DFT results

Crystal & Symmetry & Theory & Result \\
\hline
ordered NiGe0.5Si0.5 & No. 11 & r2SCAN & magnetic moment 0.00 Bohr magnetons per atom \\
CdO6PbTe & No. 149 & r2SCAN & magnetic moment 0.00 Bohr magnetons per atom \\
AsMnSr & No. 194 & r2SCAN & formation energy from the elements -0.73 eV/atom \\
O2PbSn & No. 51 & DD-r2SCANH with spin-orbit coupling & theoretical energy band gap 1.18 eV \\
TaSiICl7 & Pm & r2SCAN+rVV10 & crystal density 3.41 g cm⁻³; energy relative to competing phases 26 meV atom⁻¹; crystal binding energy relative to isolated atoms 3.79 eV/atom \\
Cl5N3RbRe & No. 71 & r2SCAN+rVV10 & formation energy from the elements -0.96 eV/atom \\
Sr7V2H2O9 & Immm & r2SCAN & crystal density 5.00 g cm⁻³; energy relative to competing phases 7 meV atom⁻¹; crystal binding energy relative to isolated atoms 5.24 eV/atom \\
CsCuS & No. 63 & r2SCAN+rVV10 & atomic volume 30.6 Å³ per atom \\